the HF2⁻ + NH4⁺ cleavage of SiH3-H at its Si-H bond in water (3 extra explicit H2O, [preassociated etchant] = 1 M, associative mechanism) was studied in PBE0-D3(BJ)/SMD//B3LYP-D4 (remark: this method missed its lab check), where its largest free energy barrier at 25 °C measured from the reactants or any preceding minimum equals 68.0 kJ mol⁻¹ and its log10 of the per-bond transition state theory rate in s⁻¹ at 25 °C with 1 M preformed etchant complex equals 0.9.